Simulation summary

[PET-OMAD-S (machine-learned potential)] Nb1 Re1 S8 W2 (Pmm2), Mo(W) (site 2 of 2), 1 in 4 (remark: doubtful: it includes the strain energy of another functional's geometry): ΔE_sub = -0.20 eV
[DFT (LDA)] Hf1 Mo1 S2 Te2 (P3m1): calculated E_g = 0.00 eV
[DFT (PBE)] dihafnium sulfide (Hf2S) (P63/mmc): density of electronic states g(E) within roughly 0.4 eV on either side of the Fermi level = 0.428 states/eV per atom
[DFT (LDA)] Al1 Ga2 O6 Sc1 (R3), N(O) (site 2 of 2), 8.33% N: total spin magnetic moment of the cell = 1 μB, largest local spin magnetic moment μ_spin = 0.695 μB
[DFT (PBEsol)] K2Te (Fm-3m), (111) surface, 9.5 Å film (remark: doubtful: it includes the strain energy of another functional's geometry): surface energy γ = 0.15 J m⁻²
[PBE+D3(BJ)] InGaSSe (P-6m2), neutral Se-on-S antisite, 32-atom cell: average outward displacement of the defect's nearest neighbors = 0.038 Å, maximum displacement of a host atom from its unrelaxed position = 0.038 Å
[hybrid DFT (HSE06)] PtSe2, sheet: E_vac − E_VBM = 6.23 eV
[DFT (PBEsol)] TaMn2Al (Fm-3m), (110) surface, 4.2 Å film: work function Φ = 4.56 eV
[DFT (PBE)] elemental iron (Fe) (Fm-3m), (001)-oriented surface, 6.8 Å film (remark: doubtful): surface energy γ = 3.30 J m⁻² [observed: Fe (Im-3m): mean surface energy 2.17 J/m²]
[DFT (LDA)] fcc La (Fm-3m), Cd substituting for La, 1 in 27 (remark: doubtful: it includes the strain energy of another functional's geometry): ΔE_sub = -0.54 eV
[rev-vdW-DF2] Ge1 S4 Sb2 (R3m), Mg(Sb) (site 1 of 2), 1 in 8: lattice parameter a = 3.824 Å, lattice constant c = 37.73 Å, average distance from the dopant site to its 6 nearest neighbors = 2.656 Å, relative variation of the volume per atom = -1.950 %
[DFT (PBE)] NiSb2 (Pnnm), Pb substituting for Sb, 1 in 16: density of electronic states g(E) within roughly 0.4 eV on either side of the Fermi level = 0.444 states/eV per atom